Simulation summary

According to HSE06, ScCuPtSn (F-43m) has a theoretical electronic band gap of 0.0 eV.
According to LDA, BaSr3Mg2As4 (Cm, No. 8) has a theoretical electronic band gap of 0.9 eV.
At the HSE06 level, Ta4Cr (I4/m) shows a theoretical electronic band gap of 0.0 eV.
According to HSE06, Ag2HgSiTe2Se2 (Pc) has a theoretical electronic band gap of 1.0 eV.
At the HSE06 level, ordered V2In0.5Ga0.5 (C2/m, No. 12) shows a theoretical electronic band gap of 0.0 eV.
According to HISS+SOC, CaRh3Ga2 (P6/mmm, No. 191) has a theoretical electronic band gap of 0.0 eV.
At the HSE06 level, ZrGaSe (P4/nmm) shows a theoretical electronic band gap of 0.0 eV.
According to PBEsol+D3, Cs2SrPbCl6 (Fm-3m, No. 225) has a theoretical electronic band gap of 4.1 eV.
At the HISS level, CdGaSbSe (R3m, No. 160) shows a theoretical electronic band gap of 1.3 eV.
According to HSE06, CdSnSb2 (I-42d, No. 122) (-1.2% (100) biaxial strain) has a theoretical electronic band gap of 0.2 eV.
According to HSE06, Al3Ni2 (Immm, No. 71) (-2% (100) biaxial strain) (remark: doubtful: it relaxed to a cell whose proportions differ from the given one's by over 8%) has a theoretical electronic band gap of 0.0 eV.
At the HSE06+D3(BJ) level, orthorhombic cupric telluride (+4.5% biaxial strain in (001), no Poisson relaxation) shows a theoretical electronic band gap of 0.0 eV.
At the HISS level, CuGaW2O6 (R3, No. 146) (+0.8% (0001) biaxial strain) shows a theoretical electronic band gap of 0.0 eV.
According to r2SCAN+SOC, ZrHfZn (I4mm, No. 107) has a theoretical electronic band gap of 0.0 eV.
At the r2SCAN+rVV10 level, MgLaNO (P4/mmm, No. 123) shows a theoretical electronic band gap of 0.6 eV.
At the r2SCAN level, Ta2O5 (Pmmn) (+1.6% biaxial strain in the (100) plane, other dimensions held) shows a theoretical electronic band gap of 3.0 eV. In the lab, unstrained Ta2O5 (phase not stated) shows a band gap of 4.0 eV (approximate).